DFT results

crystal; symmetry; theory; magnetic moment per atom [μB per atom]
trigonal RbNaTaBr6; #163; r2SCAN+rVV10; 0.11
tetragonal NiPt4Cu; #123; r²SCAN; 0.32